Simulation summary

cubic Co7Hf4Ge6 (Im-3m, no. 229), iridium on the cobalt site (6-fold site), substitution level 1/14 by optB88-vdW (remark: doubtful: it includes the strain energy of another functional's geometry) => energy of substitution -0.59 eV
tetragonal Cu3AsS4, selenium on the arsenic site, substitution level 1/4 by HSE06 (remark: doubtful: it includes the strain energy of another functional's geometry) => energy of substitution 2.39 eV
tetragonal Zn6NiMn (P4/mmm, no. 123), copper on the nickel site, substitution level 1/4 by r2SCAN => energy of substitution 0.50 eV
orthorhombic PtYMg5 (Cmcm, no. 63), calcium on the magnesium site (10-fold site), substitution level 1/30 by PET-OMat-S (machine-learned potential) => energy of substitution 0.06 eV
rhombohedral Li2RbSbBr6 (R-3, no. 148), tin on the antimony site, substitution level 1/4 by r2SCAN+rVV10 => energy of substitution -0.15 eV
4Ha-NbSe2, cadmium on the niobium site (site 3 of 3), substitution level 1/12 by r2SCAN (remark: doubtful: it includes the strain energy of another functional's geometry) => energy of substitution 3.23 eV
hexagonal InK6Te4Cl (P6_3mc, no. 186), antimony on the tellurium site (4-fold site), substitution level 1/8 by MS0 (remark: doubtful: it includes the strain energy of another functional's geometry) => energy of substitution 2.32 eV
tetragonal ordered GaAs0.25Sb0.75 (P-4m2, no. 115), silicon on the gallium site (next to 2 As and 2 Sb), substitution level 1/16 by PBEsol (remark: doubtful) => energy of substitution 0.97 eV
MgVI4 (R-3m), Li substituting for Mg, 1 in 4 by r2SCAN+D3(BJ) => energy of substitution 1.19 eV
monoclinic HfBa2Te4 (P2_1/m, no. 11), vanadium on the hafnium site, substitution level 1/4 by vdW-DF-cx => energy of substitution 1.76 eV
ZnTe, scandium on the zinc site, substitution level 1/16 by HSE06 (remark: doubtful: it includes the strain energy of another functional's geometry) => energy of substitution 0.01 eV
Sr2SeBr2, sulfur on the bromine site in a sheet, substitution level 1/14 by HSE06 => energy of substitution 2.71 eV
cubic SnNiCoZr (F-43m, no. 216), iridium on the cobalt site, substitution level 1/8 by r2SCAN (remark: doubtful: a missing or small moment may come from starting with too little spin, or none) => energy of substitution -0.77 eV
Ti2MoGa2 (P4/mbm), Ge substituting for Ga, 1 in 12 by HSE06 => energy of substitution -0.90 eV
trigonal Pd2Si (P31m, no. 157), magnesium on the palladium site (4-fold site), substitution level 1/18 by r2SCAN => energy of substitution 1.07 eV
Zr6SiSb2 (P31m), Ta substituting for Zr (12-fold site), 1 in 18 by r2SCAN => energy of substitution 0.97 eV
orthorhombic CuAgNiCo (Pmm2, no. 25), palladium on the silver site, substitution level 1/8 by r2SCAN => energy of substitution -0.86 eV
orthorhombic TiSnAg2S4 (Pmn2_1, no. 31), bismuth on the tin site, substitution level 1/4 by r2SCAN => energy of substitution 0.95 eV
tetragonal Ga2S2Te (I4_1md, no. 109), selenium on the gallium site, substitution level 1/12 by LDA (remark: doubtful: it includes the strain energy of another functional's geometry) => energy of substitution 3.38 eV
Zr4CN3 (P4/mmm), B substituting for C, 1 in 4 by PBEsol => energy of substitution 0.86 eV
GaRhSe3, tin on the gallium site in a sheet, substitution level 1/4 by r2SCAN+D3(BJ) => energy of substitution 0.89 eV
triclinic CaSrH2B5O10Cl (P1, no. 1), silicon on the boron site (site 5 of 5), substitution level 1/10 by vdW-DF-cx (remark: doubtful: it includes the strain energy of another functional's geometry) => energy of substitution 3.40 eV
trigonal Sc3N2 (P-3m1, no. 164), carbon on the nitrogen site, substitution level 1/14 by r2SCAN => energy of substitution 2.39 eV
tetragonal Al2ZrSc9 (P4/mmm, no. 123), tin on the aluminum site, substitution level 1/4 by HSE06 => energy of substitution -0.82 eV
Ti4Co7Ge6 (Im-3m), Li substituting for Ti, 1 in 8 by PET-OMat-S (machine-learned potential) => energy of substitution 0.93 eV
L12 AuCu3 (Pm-3m), Pb substituting for Au, 1 in 8 by PET-OMat-S (machine-learned potential) => energy of substitution 1.32 eV
AlB5N6 (C2), In substituting for B (site 2 of 3), 1 in 20 by r2SCAN+D4 (remark: doubtful: it includes the strain energy of another functional's geometry) => energy of substitution 5.99 eV
tetragonal GaInCu2Se4 (I-42m, no. 121), cadmium on the gallium site, substitution level 1/4 by r2SCAN => energy of substitution 0.47 eV
triclinic AlPS3Se (P1, no. 1), mercury on the aluminum site, substitution level 1/6 by OFR2 (remark: doubtful: it includes the strain energy of another functional's geometry) => energy of substitution 3.15 eV
HfZr2TaS8 (C2/m), Bi substituting for S (site 3 of 4), 1 in 16 by rev-vdW-DF2 (remark: doubtful: it includes the strain energy of another functional's geometry) => energy of substitution 3.18 eV
ZnAl2O4 spinel (Fd-3m), Ni substituting for Al, 1 in 16 by PBEsol => energy of substitution 6.05 eV
MoSi2-type AlAu2 (I4/mmm, no. 139), silver on the aluminum site, substitution level 1/9 by r2SCAN => energy of substitution 1.05 eV